Simulation summary

Formula; Symmetry; Case; Method; Result; expt.
Ti12Mn12C5; F-43m, no. 216; spin-unpolarized; r²SCAN; "mass per unit volume 6.17 g/cm³; cohesive energy per atom 4.81 eV/atom; electronic DOS g(EF) 0.948 per eV per atom"; -
CaHg3As6O18Br2; P-1, no. 2; -; r2SCAN+rVV10; "mass per unit volume 6.57 g/cm³; ΔE vs. competing phases 22 meV atom⁻¹; cohesive energy per atom 3.92 eV/atom"; -
MgBe2N2; P-3m1, no. 164; -; PBEsol; "mass per unit volume 3.08 g/cm³; ΔE vs. competing phases -95 meV atom⁻¹"; -
ordered In0.4Ga0.6N; P3m1, no. 156; -; r²SCAN; "mass per unit volume 6.49 g/cm³; ΔE vs. competing phases 81 meV atom⁻¹; cohesive energy per atom 4.08 eV/atom"; -
SrZr3CS5; P21/c, no. 14; -; r²SCAN; "mass per unit volume 4.29 g/cm³; ΔE vs. competing phases 27 meV atom⁻¹; cohesive energy per atom 5.92 eV/atom; electronic DOS g(EF) 0.12 per eV per atom"; -
Ba12Zn7N6; P-3, no. 147; spin-unpolarized; r²SCAN; "mass per unit volume 5.16 g/cm³; cohesive energy per atom 3.03 eV/atom; electronic DOS g(EF) 0.29 per eV per atom"; -
Lu3O4; C2/m, no. 12; -; r²SCAN; "mass per unit volume 10.03 g/cm³; ΔE vs. competing phases 68 meV atom⁻¹; cohesive energy per atom 7.09 eV/atom"; -
W9Si; P42/mmc; -; r²SCAN; "mass per unit volume 17.79 g/cm³; ΔE vs. competing phases 146 meV atom⁻¹; cohesive energy per atom 7.54 eV/atom; electronic DOS g(EF) 0.59 per eV per atom"; -
Cr6Pt; C2/m, no. 12; -; r²SCAN; "mass per unit volume 8.94 g/cm³; ΔE vs. competing phases 29 meV atom⁻¹; cohesive energy per atom 3.91 eV/atom; electronic DOS g(EF) 0.29 per eV per atom"; -
CuNiO2; I41/amd; -; r2SCAN+U; "mass per unit volume 6.72 g/cm³; ΔE vs. competing phases 22 meV atom⁻¹"; -
Fe4Co3Ni; P4/mmm; -; r²SCAN; "mass per unit volume 8.33 g/cm³; ΔE vs. competing phases 42 meV atom⁻¹; cohesive energy per atom 4.84 eV/atom; electronic DOS g(EF) 0.79 per eV per atom"; -
InSbO4; P21212; no spin; r²SCAN; "mass per unit volume 6.92 g/cm³; cohesive energy per atom 4.40 eV/atom"; InSbO4 (monoclinic): density = 6.89 g/cm³
Zn3AlSb3; C2/m, no. 12; -; r2SCAN+rVV10; "mass per unit volume 5.41 g/cm³; ΔE vs. competing phases 25 meV atom⁻¹; cohesive energy per atom 2.53 eV/atom; electronic DOS g(EF) 0.01 per eV per atom"; -
TiCo2Be; P4/mmm, no. 123; -; r²SCAN; "mass per unit volume 6.61 g/cm³; ΔE vs. competing phases 42 meV atom⁻¹; cohesive energy per atom 4.79 eV/atom; electronic DOS g(EF) 0.22 per eV per atom"; -
ScInN; Pmmn, no. 59; -; r²SCAN; "mass per unit volume 5.88 g/cm³; cohesive energy per atom 5.18 eV/atom; electronic DOS g(EF) 0.16 per eV per atom"; -
CoGa3O6; P-6m2, no. 187; -; r2SCAN+rVV10; "mass per unit volume 6.00 g/cm³; ΔE vs. competing phases 131 meV atom⁻¹; cohesive energy per atom 4.94 eV/atom"; -
zinc silicon nitride; R-3m, no. 166; -; r²SCAN; "mass per unit volume 5.91 g/cm³; ΔE vs. competing phases 485 meV atom⁻¹; cohesive energy per atom 4.41 eV/atom"; -
YCoSi2; R-3m, no. 166; -; r²SCAN; "mass per unit volume 5.25 g/cm³; ΔE vs. competing phases 16 meV atom⁻¹; cohesive energy per atom 5.28 eV/atom; electronic DOS g(EF) 0.40 per eV per atom"; -
NiCr3O6; R-3, no. 148; -; r2SCAN+U; "mass per unit volume 5.35 g/cm³; ΔE vs. competing phases 29 meV atom⁻¹; electronic DOS g(EF) 0.36 per eV per atom"; -
ScAlTiO5; P-1, no. 2; -; r²SCAN; "mass per unit volume 4.03 g/cm³; ΔE vs. competing phases 23 meV atom⁻¹; cohesive energy per atom 6.78 eV/atom"; -
Si3P4; Pnma, no. 62; -; r2SCAN+rVV10; "mass per unit volume 2.40 g/cm³; cohesive energy per atom 4.25 eV/atom"; -
Nb5CuB3; Cmcm; -; r²SCAN; "mass per unit volume 7.96 g/cm³; ΔE vs. competing phases 55 meV atom⁻¹; cohesive energy per atom 6.61 eV/atom; electronic DOS g(EF) 0.33 per eV per atom"; -
CSb7; P2/m, no. 10; -; r2SCAN+rVV10; "mass per unit volume 6.24 g/cm³; ΔE vs. competing phases 20 meV atom⁻¹; cohesive energy per atom 3.39 eV/atom; electronic DOS g(EF) 0.06 per eV per atom"; -
Y3O3TeCl; P4/nmm, no. 129; -; r2SCAN+rVV10; "mass per unit volume 5.48 g/cm³; ΔE vs. competing phases 0 meV atom⁻¹; cohesive energy per atom 6.55 eV/atom"; -